DFT results

single WS<sub>2</sub> sheet placed on a single polar sheet of CuInP<sub>2</sub>S<sub>6</sub>, 2×2 top layer, 1×1 polar bottom layer strained to fit, its intrinsic dipole pointing to WS<sub>2</sub> above its Cu side by HSE06 on r2SCAN+rVV10 geometries (remark: not checked against measurements) → theoretical energy gap 1.9 eV
GaN (zinc blende, compensating vacancies: 4.17% of cation sites, 4.17% of N sites), fully relaxed Ga<sub>46</sub>N<sub>46</sub> supercell by r²SCAN (remark: the same calculation in HSE06 missed its lab check) → theoretical energy gap (counting any defect levels) 0.6 eV
polar orthorhombic (Pca21) HfO<sub>2</sub> with Gd on 6.25% of the cation sites and compensating vacancies on 1.56% of the O sites, (001) film, in-plane biaxial strain +3%, a single quasi-random Hf<sub>30</sub>Gd<sub>2</sub>O<sub>63</sub> configuration by HSE06 on r2SCAN+rVV10 geometries (remark: not checked against measurements; 4f levels left out) → theoretical energy gap (counting any defect levels) 5.0 eV
the 180° domain wall on (11-20) in wurtzite CuBr, the armchair inversion boundary, at -3% biaxial strain across the polar axis by HSE06 on r2SCAN+rVV10 geometries (remark: not checked against measurements; small changes of the gap are unreliable) → theoretical energy gap (of a single domain, on the supercell's k-mesh) 2.2 eV, theoretical energy gap (with the walls, on the supercell's k-mesh) 2.2 eV, valence band maximum relative to that of a single domain -0.05 eV, CBM shift with respect to the single domain -0.06 eV
ZrO<sub>2</sub>:(Nb,N) in the polar Pca2₁ phase, 3.12% cation-site Nb and 1.56% anion-site N, relaxed lattice parameters and positions (zero stress), one Zr<sub>31</sub>NbO<sub>63</sub>N SQS, no configurational averaging by HSE (remark: not checked against measurements) → theoretical energy gap (counting any defect levels) 4.7 eV
La-doped wurtzite Ga<sub>0.75</sub>Sc<sub>0.25</sub>N with La on 8.33% of cation sites, relaxed lattice parameters and positions (zero stress), one Ga<sub>32</sub>Sc<sub>12</sub>La<sub>4</sub>N<sub>48</sub> SQS, no configurational averaging by HSE06 on r2SCAN+rVV10 geometries (remark: this method missed its lab check) → theoretical energy gap (counting any defect levels) 3.1 eV
Sc-doped wurtzite AlN with Sc on 8.33% of cation sites, (0001) film, in-plane biaxial strain -1%, a single quasi-random Al<sub>44</sub>Sc<sub>4</sub>N<sub>48</sub> configuration by HSE06 on r2SCAN+rVV10 geometries (remark: this method missed its lab check) → theoretical energy gap (counting any defect levels) 5.7 eV
cerium-doped HfO<sub>2</sub> in the polar Pca2_1 phase, Ce on 6.25% of cation sites, (001) thin film, in-plane biaxial strain 0%, one Hf<sub>30</sub>Ce<sub>2</sub>O<sub>64</sub> quasirandom supercell, homogeneous ferroelectric switching along the polar/spacer layer-exchange path by HSE06 on r2SCAN+rVV10 geometries → theoretical energy gap (at the transition state) 4.2 eV
monoclinic (P21/c) HfO<sub>2</sub> with Y on 6.25% and Sc on 6.25% of cation sites and compensating vacancies on 3.12% of O sites, relaxed lattice parameters and positions (zero stress), one Hf<sub>28</sub>Y<sub>2</sub>Sc<sub>2</sub>O<sub>62</sub> SQS, no configurational averaging by GGA-PBEsol (remark: not checked against measurements) → theoretical energy gap (counting any defect levels) 3.8 eV
(La, Ti)-codoped Hf<sub>0.5</sub>Zr<sub>0.5</sub>O<sub>2</sub> in the antipolar Pbca structure (12.5% and 6.25% cation substitution, respectively, with compensating vacancies at 3.12% of O sites), relaxed lattice parameters and positions (zero stress), one Hf<sub>13</sub>Zr<sub>13</sub>La<sub>4</sub>Ti<sub>2</sub>O<sub>62</sub> SQS, no configurational averaging by GGA-PBEsol (remark: not checked against measurements) → theoretical energy gap (counting any defect levels) 3.2 eV
monoclinic (P21/c) ZrO<sub>2</sub> with Al on 3.12% and Gd on 3.12% of cation sites and compensating vacancies on 1.56% of O sites, relaxed lattice parameters and positions (zero stress), one Zr<sub>30</sub>AlGdO<sub>63</sub> SQS, no configurational averaging by HSE (remark: not checked against measurements; 4f levels left out) → theoretical energy gap (counting any defect levels) 5.3 eV
180° domain wall on the (010) plane of Pca2_1 HfO<sub>2</sub>, with the tetragonal pattern reversed and the polar layers shifted by half a cell, strained across the polar axis by 0% along a and -3% along b by HSE06 on r2SCAN+rVV10 geometries (remark: not checked against measurements) → theoretical energy gap (of a single domain, on the supercell's k-mesh) 6.1 eV, theoretical energy gap (with the walls, on the supercell's k-mesh) 5.2 eV, valence band maximum relative to that of a single domain 0.61 eV, CBM shift with respect to the single domain -0.28 eV
wz-GaN:Li,P with 12.5% Li and 12.5% P as percentages of all cation sites, relaxed lattice parameters and positions (zero stress), one Ga<sub>36</sub>Li<sub>6</sub>P<sub>6</sub>N<sub>48</sub> SQS, no configurational averaging by GGA-PBEsol (remark: the same calculation in HSE06 missed its lab check) → theoretical energy gap (counting any defect levels) 1.0 eV
a 3-layer stack of MoSi2N4 in AbBcBbA BcCaCcB CbBaBbC stacking, sites lettered from the bottom, anions in capitals by rev-vdW-DF2 with spin-orbit coupling (remark: not checked against measurements) → theoretical energy gap 1.6 eV
single-layer MoSe<sub>2</sub> capped with one H-WSTe layer (S-W-Te, Te outermost) in AbA-CaC stacking order, stacking listed bottom to top, anions in uppercase, layers strained to a common in-plane lattice constant by r2SCAN+rVV10 (remark: not checked against measurements) → theoretical energy gap 0.8 eV
polar orthorhombic (Pca21) Hf<sub>0.5</sub>Zr<sub>0.5</sub>O<sub>2</sub> with Sr on 6.25% of the cation sites and compensating vacancies on 3.12% of the O sites, fully relaxed, one Hf<sub>15</sub>Zr<sub>15</sub>Sr<sub>2</sub>O<sub>62</sub> SQS, uniform shift-across (SA) switching path through Pbcm, O passing through the cation planes by HSE06 on r2SCAN+rVV10 geometries → theoretical energy gap (at the transition state) 5.0 eV
h-BN-like AlN with 8.33% Lu substitution on the cation sublattice, layers constrained to be planar, in-plane lattice fixed to that of wurtzite (0001) at +3% biaxial strain, one Al<sub>44</sub>Lu<sub>4</sub>N<sub>48</sub> special quasirandom structure by HSE06 on r2SCAN+rVV10 geometries (remark: this method missed its lab check) → theoretical energy gap (counting any defect levels) 4.2 eV
TiO<sub>2</sub>:Lu,F (rutile, 1 Lu_Ti + 1 F_O in 8 f.u.), stress-free orthorhombic cell (Imm2), most stable ordering examined by DD-PBE0 on r2SCAN+rVV10 geometries (remark: not checked against measurements; 4f levels left out) → theoretical energy gap 3.5 eV
titanium-doped ZrO<sub>2</sub> in the polar Pca2_1 phase, Ti on 6.25% of cation sites, (001) film, in-plane biaxial strain -1%, a single quasi-random Zr<sub>30</sub>Ti<sub>2</sub>O<sub>64</sub> configuration by HSE06 on r2SCAN+rVV10 geometries (remark: not checked against measurements) → theoretical energy gap (counting any defect levels) 4.7 eV
aluminum–germanium co-doped tetragonal Hf<sub>0.5</sub>Zr<sub>0.5</sub>O<sub>2</sub> (P42/nmc), on 12.5% and 6.25% of cation sites respectively, with 3.12% of O sites vacant as compensation, relaxed lattice parameters and positions (zero stress), one Hf<sub>13</sub>Zr<sub>13</sub>Al<sub>4</sub>Ge<sub>2</sub>O<sub>62</sub> SQS, no configurational averaging by DFT-LDA (remark: not checked against measurements; the tetragonal cell is distorted, and is tetragonal only on average) → theoretical energy gap (counting any defect levels) 3.9 eV
lanthanum–yttrium co-doped tetragonal Hf<sub>0.5</sub>Zr<sub>0.5</sub>O<sub>2</sub> (P42/nmc), on 3.12% and 3.12% of cation sites respectively, with 1.56% of O sites vacant as compensation, relaxed lattice parameters and positions (zero stress), one Hf<sub>15</sub>Zr<sub>15</sub>LaYO<sub>63</sub> SQS, no configurational averaging by HSE06 on r2SCAN+rVV10 geometries (remark: not checked against measurements; the tetragonal cell is distorted, and is tetragonal only on average) → theoretical energy gap (counting any defect levels) 5.6 eV
Lu,Nb-codoped polar orthorhombic HfO<sub>2</sub> (Pca2₁) with 3.12% Lu and 3.12% Nb on the cation sites, zero stress, one Hf<sub>30</sub>LuNbO<sub>64</sub> SQS supercell, coherent switching path through the t-phase by HSE06 on r2SCAN+rVV10 geometries → theoretical energy gap (at the transition state) 4.9 eV
the 180° domain wall on (010) in polar orthorhombic (Pca21) ZrO2, with the tetragonal pattern reversed and the polar layers shifted by half a cell, strained across the polar axis by 0% along a and -1.5% along b by r2SCAN+rVV10 (remark: not checked against measurements) → theoretical energy gap (of a single domain, on the supercell's k-mesh) 4.4 eV, theoretical energy gap (with the walls, on the supercell's k-mesh) 3.9 eV, valence band maximum relative to that of a single domain 0.43 eV, CBM shift with respect to the single domain -0.09 eV
wurtzite AlN with Mg on 8.33% of the cation sites and Hf on 8.33% of the cation sites, (0001) film at -1% biaxial strain, one quasi-random Al40Mg4Hf4N48 cell by HSE06 on r2SCAN+rVV10 geometries (remark: this method missed its lab check) → theoretical energy gap (counting any defect levels) 4.0 eV
parallel two-layer stack with HfSe<sub>2</sub> (AbC) below and PtSe<sub>2</sub> (BcA) above, stacking listed bottom to top, anions in uppercase, layers strained to a common in-plane lattice constant by rev-vdW-DF2 with spin-orbit coupling (remark: not checked against measurements) → theoretical energy gap 0.3 eV
Dy-doped wurtzite GaN with Dy on 25% of cation sites, relaxed lattice parameters and positions (zero stress), one Ga<sub>36</sub>Dy<sub>12</sub>N<sub>48</sub> SQS, no configurational averaging by r2SCAN+rVV10 (remark: the same calculation in HSE06 missed its lab check; 4f levels left out) → theoretical energy gap (counting any defect levels) 2.2 eV
titanium-doped Hf<sub>0.5</sub>Zr<sub>0.5</sub>O<sub>2</sub> in the polar Pca2_1 phase, Ti on 6.25% of cation sites, (001) film, in-plane biaxial strain 0%, a single quasi-random Hf<sub>15</sub>Zr<sub>15</sub>Ti<sub>2</sub>O<sub>64</sub> configuration by r2SCAN+rVV10 (remark: not checked against measurements) → theoretical energy gap (counting any defect levels) 3.4 eV
5-layer stack of BN in Ab Ba Cb Bc Cb stacking, stacking listed bottom to top, anions in uppercase by HSE06 on r2SCAN+rVV10 geometries (remark: not checked against measurements) → theoretical energy gap 5.5 eV
HfO<sub>2</sub> + 3.12 at.% Ba (cation basis), orthorhombic Pbca, antipolar, with 1.56% of O sites empty to balance the dopant charge, coherent with the (111) plane of the polar phase at +1% biaxial strain, in its own most stable orientation, one SQS supercell (Hf<sub>31</sub>BaO<sub>63</sub>) by HSE06 on r2SCAN+rVV10 geometries (remark: not checked against measurements) → theoretical energy gap (counting any defect levels) 5.8 eV
rutile TiO<sub>2</sub> with 2 Al_Ti and 1 V_O per 8-f.u. cell, most stable candidate in the search, +2% biaxially strained (110) layer with monoclinic Cm symmetry by GGA-PBEsol (remark: not checked against measurements) → theoretical energy gap 2.2 eV
zinc-blende-type GaN alloyed with Lu at a cation fraction of 41.7%, relaxed lattice parameters and positions (zero stress), one Ga<sub>28</sub>Lu<sub>20</sub>N<sub>48</sub> SQS, no configurational averaging by r²SCAN (remark: the same calculation in HSE06 missed its lab check) → theoretical energy gap (counting any defect levels) 2.3 eV
polar orthorhombic (Pca21) Hf<sub>0.5</sub>Zr<sub>0.5</sub>O<sub>2</sub> with Gd on 12.5% of the cation sites and compensating vacancies on 3.12% of the O sites, zero stress, single Hf<sub>14</sub>Zr<sub>14</sub>Gd<sub>4</sub>O<sub>62</sub> SQS, lowest-energy unconstrained switching path found, 32 f.u. reversed by HSE06 on r2SCAN+rVV10 geometries (remark: 4f levels left out) → theoretical energy gap (at the transition state) 5.0 eV